3C-carborundum, O_C defect, charge state +1, 1 unpaired electron / r2SCAN / distance from O to Si (the 4 nearest Si): 2.01 Å / stretching force constant between O and Si (the 4 nearest Si): -2.7 eV/Å²